DFT results

When Sn3MgBr8 (R-3m, rhombohedral) is calculated with r2SCAN+rVV10, the crystal density is 4.45 g/cm³, the energy relative to the most stable decomposition products is 65 meV/atom and the E_coh per atom is 2.99 eV/atom.
When CaCd7Zn8Te12Se4 (P1) (no spin) is calculated with HSEsol, the mean atomic volume is 29.7 Å³/atom.
We ran DFT-r2SCAN on RuDy4Te (Pnma, orthorhombic) (remark: 4f moments left out) and found that its net spin moment is 0.00 μ_B/atom.
When the (0001) surface of Sc5Sb3S (P63/mcm) is calculated with DFT-r2SCAN, the surface energy per unit area is 0.96 J m-2.
When B19 IrW (011) (Pmma, orthorhombic) is calculated with DFT-r2SCAN, the electron work function is 4.75 eV.
We ran DFT-r2SCAN on interstitial Cu in TaNb4C4 (I4/m) and found that its Cu–host binding energy for a single guest atom is -2.16 eV, its lattice volume expansion due to a single copper interstitial is 10.9 Å^3 and its net spin moment change of the simulation cell after inserting one copper atom is 0.00 μB.
We ran r2SCANh on Fe2TeO6 (P42/mnm, tetragonal) and found that its ΔHf is -1.52 eV/atom.
We ran DFT-r2SCAN on BaSnAs2O8 (C2/m, monoclinic) and found that its ΔHf is -1.92 eV/atom.
We ran DFT-r2SCAN on AlHf3O (Cmcm, orthorhombic) and found that its G is 88 GPa and its tensile modulus is 222 GPa.
When chlorine at an interstitial site in Sc5SiS4 (I4/m, tetragonal) is calculated with DFT-r2SCAN, the lattice volume expansion due to a single chlorine interstitial is 32.3 Å^3 and the net spin moment change of the simulation cell after inserting one chlorine atom is 0.00 μB.
When Zn13Ni2 (P-1, triclinic) is calculated with DFT-r2SCAN, the Cl adsorption energy (r2SCAN) is -1.58 eV and the E_ads(Cl) − E_ads(OH) (r²SCAN) is -0.712 eV.
We ran DFT-r2SCAN on Ruddlesden-Popper Ti2Ca3O7 and found that its electron polaron level below the CBM is 0.73 eV, its electron self-trapping energy is 0.05 eV and its energy gain from electron self-localization on a metal or metalloid atom is 0.05 eV.
When Al2Cu2TeSe3 (C2, monoclinic) is calculated with DFT-r2SCAN, the crystal density is 4.93 g/cm³, the energy relative to the most stable decomposition products is 16 meV/atom and the E_coh per atom is 3.76 eV/atom.
When AlCaB4 (Cmmm, orthorhombic) is calculated with DFT-r2SCAN, the mean atomic volume is 10.2 Å³/atom.
When NaRbS2O7 (P-1, triclinic) is calculated with DFT-r2SCAN, the mean atomic volume is 14.8 Å³/atom.
We ran r2SCAN+U on orthorhombic MnLuO3 and found that its G is 77 GPa and its tensile modulus is 203 GPa.
When Zr8Ag32TeSe31 (Cm, monoclinic) is calculated with HSEsol, the crystal density is 6.14 g/cm³ and the energy relative to the most stable decomposition products is 26 meV/atom.
When Cs2TeO4 (Pnma, orthorhombic) is calculated with DFT-r2SCAN, the ΔHf is -1.55 eV/atom.
When Co2Mn3 (R-3m, rhombohedral) is calculated with DFT-r2SCAN, the mean atomic volume is 12.3 Å³/atom.
When low-temperature tetragonal NiLa2O4 (100) is calculated with DFT-r2SCAN, the surface energy per unit area is 1.09 J m-2.
We ran r2SCAN+rVV10 on Cs2MgBr4 (Pnma) and found that its crystal density is 3.79 g/cm³, its energy relative to the most stable decomposition products is 25 meV/atom and its E_coh per atom is 3.25 eV/atom.
We ran DFT-HSE06 on La2CoO4 (P42/ncm) and found that its theoretical minimum direct band gap is 2.93 eV.
We ran DFT-r2SCAN on Al2BaSi2 (I4/mmm, tetragonal) and found that its ΔE for the lowest-energy site swap of two unlike atoms is 1.51 eV.
We ran r2SCAN+rVV10 on BiAs2S4 (P1, triclinic) and found that its compression modulus is 24 GPa.